DFT results

Calculations on randomly placed Cr vacancies in Cr3Si (space group Pm-3n) (6.2 per 100 lattice sites, or 8% of the Cr sites, begun with parallel moments) with PBEsol (remark: from only one cell) yield a typical Si–Si NN distance of 3.74 Å, a typical separation of Si from its nearest Cr neighbour of 2.42 Å and a typical Cr–Cr NN distance of 2.22 Å.
With rev-vdW-DF2//r2SCAN+rVV10, we obtain for SiH2(NEt2)2 adsorbed on fluorinated bixbyite In2O3(111), with 3.4 bridging F per nm² (coverage 0.56 per nm², reacted: its Si on 1 O, rearranged, and in the adsorbate 1 Si-H bond opened and 1 N-H bond formed) (remark: not checked against measurements; electrons probably enter the slab's conduction band, so it's sensitive to the cell and method; other products may be lower) an E_ads for reactive adsorption from the gas phase (negative if exothermic) of -2.91 eV.
With PBEsol on HSE06 geometries, we obtain for the vacancy–N complex (Vac_{O}–N_{O}) in hexagonal La2O3 (charge 0, spin 1/2, on the O site with 6 La at a mean 2.73 Å and the O site with 4 La at a mean 2.39 Å, about Cs symmetry, nucleus: La with 1 N at 2.33 Å and 5 O at 2.33 to 2.84 Å, 4.09 Å from the atom with the most spin, mean of 2 alike) (remark: the isotropic part lacks core polarization) an A_iso(¹³⁹La) of 128 MHz and a ¹³⁹La dipolar hyperfine term A_dip (A∥ = A_iso + 2A_dip) of 18.2 MHz.
Calculations on an O atom (bonded to 2 In, 1 Ga and 1 Zn; 2.70 Å from the defect) at an O vacancy holding one H (charge +1; as H on metal; the missing O was bonded to 2 In and 1 Ga; nearest metals Ga at 1.9 Å, In at 2.3 Å, In at 2.3 Å, Zn at 3.0 Å and In at 3.7 Å) in amorphous In-Ga-Zn oxide (In:Ga:Zn = 1:2:1) with LAK on r2SCAN geometries (remark: such values missed their lab check; a learned potential made the glass) yield a ¹⁷O C_Q of -3.59 MHz.
Calculations on the etch step (*N)2(*NH)Si(NH2) + HF(g) + NH3(g) → (*N)(*NH)SiF(NH2) + *NH + NH3(g) (HF breaking the Si-N back bond (to *N), with NH3 as the proton's relay) on β-Si3N4(0001) with 6.0 NH2 and 6.0 NH per nm² (1.50 nm² cell) with r2SCAN+rVV10 (remark: this method missed its lab check on barriers) yield an activation energy of the reverse reaction, measured from an intermediate of 0.32 eV.
With ωB97M-V/SMD//B3LYP-D4, we obtain for the solvated second intermediate (INT2) in H3O⁺-assisted H3PO4 cleavage of the Si-O bond of cluster Si(OSiH3)(OH)2-OH (SiO2 model) in aqueous solution (3 further explicit waters, etchant at 1 mol/L, its parts already together, associative path; at this point: adduct) a Wiberg bond index (WBI) for the Si-O bond to the departing group of 0.41, a central Si atomic charge (IAO) of 1.89 e and a partial charge on the leaving oxygen from intrinsic atomic orbital analysis of -0.70 e.
With rev-vdW-DF2, we obtain for the band of the bend of OH bonded to Si (mixed with the Si-O stretch of OH bonded to Si; the lower in wavenumber of 2 such; one mode per cell) at the reacting site before the step O-SiMe3* + AlMe2(OiPr) → O-AlMe(OiPr)* + SiMe4 (earlier: SiMe3(NMe2) binds at O-H and loses NMe2 as HNMe2) on α-cristobalite SiO2(101) surface with 4.9 single silanol groups per nm² (1.6 nm² cell) (remark: such values missed their lab check in r2SCAN+rVV10) an ω_harm of 867 cm⁻¹.
Calculations on the H–F complex (H_{i}–F_{O}) in θ-Al2O3 (charge +1, spin 1/2, on the O site with 3 Al at a mean 1.83 Å, about C1 symmetry, nucleus: O with 4 Al at 1.82 to 2.02 Å, 2.3 Å from the atom with the most spin) with HSE06 (remark: this charge is never the stable one) yield a PAW-sphere p spin population of the atom of 0.016 electrons.